Calculated properties

Q: What does B3LYP-D4/C-PCM give for the sixth transition state in the aqueous cleavage of the Si-N bond of Si(NH2)3-N(CH3)SiH3 (a cluster model of SiCN) by HF with H3O⁺ (3 further explicit waters, etchant at 1 mol/L, its parts already together, associative path; at this point: H transfer)?
A: The Si-N bond distance (bond to the leaving group) is 1.992 Å and the unsigned wavenumber of the imaginary mode is 992 cm-1.

Q: What does B3LYP-D4/C-PCM give for the second TS of Si-N bond breaking in the Si₃N₄ model cluster Si(NHSiH3)(NH2)2-NH2 by OH⁻ together with N(CH3)4⁺ in aqueous solution (3 further explicit waters, etchant at 1 mol/L, its parts already together, associative path; at this point: H transfer)?
A: The Si-N bond distance (bond to the leaving group) is 1.773 Å and the unsigned wavenumber of the imaginary mode is 997 cm-1.

Task: estimate the ωB97X-D3(BJ) result for the transition state of the gas-phase ligand exchange Ti(N(CH3)2)2Cl2 + SiH2Cl2 → Ti(N(CH3)2)Cl3 + SiH2ClN(CH3)2 (singlet path, step 1 of 2).
Answer: r_Si–N (bond formed during the reaction) 2.56 Å and MBO of the Si–N bond that forms in the reaction 0.17

Q: What does B3LYP-D4/C-PCM give for the second TS of aqueous Si–N bond scission by the HF/H3O⁺ pair in SiF3-N(CH3)SiH3 (a molecular model of SiCN) (3 further explicit waters, etchant at 1 mol/L, its parts already together, associative path; at this point: H transfer)?
A: The Si-N bond distance (bond to the leaving group) is 1.784 Å and the unsigned wavenumber of the imaginary mode is 602 cm-1.